A sheet of BAs (P63/mmc) (3 layers) was studied in DFT (LDA), where its conduction band minimum below the vacuum level equals 5.0 eV.
Within HSE06+D3(BJ), the LiCl (11-20) surface (P63mc, #186) (9.8 Å film) is found to have a conduction band minimum below the vacuum level of 1.4 eV.
the CdZnO2 (110) surface (P4/mmm, #123) (4.5 Å film) was studied in PW91, where its conduction band minimum below the vacuum level equals 4.5 eV.
Within PBE0@PBE, the LaSO (110) surface (Cmce, #64) (10.9 Å film) is found to have a conduction band minimum below the vacuum level of 1.0 eV.
Within optB88-vdW, a nanosheet of WMoSe4 (Pmma, #51) (1 layer) is found to have a conduction band minimum below the vacuum level of 3.8 eV.
Within DFT-PBE, the GaBAs2 (11-20) surface (R3m, #160) (11.2 Å film) is found to have a conduction band minimum below the vacuum level of 4.4 eV.
Within DFT-PBEsol, the ZrTiO4 (100) surface (Pmma, #51) (3.9 Å film) is found to have a conduction band minimum below the vacuum level of 4.2 eV.
Within revTPSS, a (110) thin film of HgTe (about 12 Å thick) is found to have a conduction band minimum below the vacuum level of 4.3 eV.
Within WC, the (11-20) surface of YAlO3 (R-3c) (8.0 Å film) is found to have a conduction band minimum below the vacuum level of 2.4 eV.
the YAl2N3 (110) surface (Cmc21, #36) (5.0 Å film) was studied in DFT-PBE, where its conduction band minimum below the vacuum level equals 1.6 eV.
Within DFT (LDA), a nanosheet of Bi3SbTe3Se3 is found to have a conduction band minimum below the vacuum level of 5.0 eV.
Within DFT-PBE, the (001) surface of KAgSiO3 (C2/c) (5.0 Å film) is found to have a conduction band minimum below the vacuum level of 1.5 eV.